orthorhombic Mn2YPN (Cmcm, orthorhombic); PBEsol (remark: doubtful: it relaxed to a cell whose proportions differ from the given one's by over 8%); longitudinal wave speed cL in a polycrystal 7.168 km/s; polycrystalline transverse sound velocity 3.812 km/s; Debye temperature derived from elastic moduli 550.0 K
monoclinic Cu2I4BrCl (Pm, monoclinic); PBEsol; longitudinal wave speed cL in a polycrystal 2.443 km/s; polycrystalline transverse sound velocity 1.363 km/s; Debye temperature derived from elastic moduli 145.0 K
monoclinic Ni2SnSe2S (C2/m, monoclinic); r2SCAN; longitudinal wave speed cL in a polycrystal 4.005 km/s; polycrystalline transverse sound velocity 2.134 km/s; Debye temperature derived from elastic moduli 268.7 K
orthorhombic Au8Nb3Ta (Immm, orthorhombic); PBEsol; longitudinal wave speed cL in a polycrystal 4.318 km/s; polycrystalline transverse sound velocity 2.135 km/s; Debye temperature derived from elastic moduli 278.5 K
cubic Zr3HfN (Pm-3m, cubic); MACE-MPA-0 (machine-learned potential); longitudinal wave speed cL in a polycrystal 5.102 km/s; polycrystalline transverse sound velocity 2.709 km/s; Debye temperature derived from elastic moduli 338.7 K
monoclinic SnSiGe2C (Cm, monoclinic); PET-OMAD-S (machine-learned potential); longitudinal wave speed cL in a polycrystal 5.176 km/s; polycrystalline transverse sound velocity 2.775 km/s; Debye temperature derived from elastic moduli 345.5 K
orthorhombic NbVO4 (Pbcn, orthorhombic); PBEsol; longitudinal wave speed cL in a polycrystal 8.373 km/s; polycrystalline transverse sound velocity 4.385 km/s; Debye temperature derived from elastic moduli 665.6 K
RhCo (I41/amd); PBEsol; longitudinal wave speed cL in a polycrystal 5.901 km/s; polycrystalline transverse sound velocity 3.305 km/s; Debye temperature derived from elastic moduli 477.9 K
tetragonal Cr2VTa5 (I4/mmm, tetragonal); PBEsol; longitudinal wave speed cL in a polycrystal 4.404 km/s; polycrystalline transverse sound velocity 1.777 km/s; Debye temperature derived from elastic moduli 240.4 K
monoclinic Cs8S2TeSe (C2/m, monoclinic); PBEsol (remark: doubtful: it relaxed to a cell whose proportions differ from the given one's by over 8%); longitudinal wave speed cL in a polycrystal 2.311 km/s; polycrystalline transverse sound velocity 1.151 km/s; Debye temperature derived from elastic moduli 106.2 K
monoclinic Pd2PtCo3 (C2/m, monoclinic); PBEsol; longitudinal wave speed cL in a polycrystal 5.245 km/s; polycrystalline transverse sound velocity 2.659 km/s; Debye temperature derived from elastic moduli 379.4 K
orthorhombic AlInBP3 (Imm2, orthorhombic); r2SCAN; longitudinal wave speed cL in a polycrystal 6.828 km/s; polycrystalline transverse sound velocity 3.874 km/s; Debye temperature derived from elastic moduli 481.7 K